Within LAK on r²SCAN geometries, an O atom (bonded to 3 Ga; 3.51 Å from the defect) at interstitial H (charge +1; as a hydroxyl; nearest metals Zn at 2.3 Å, Ga at 2.5 Å, Zn at 2.6 Å, Ga at 2.7 Å and Zn at 3.4 Å) in amorphous InGaZnO4 (remark: such values missed their lab check; a learned potential made the glass) is found to have a quadrupole coupling C_Q of ¹⁷O of 3.73 MHz.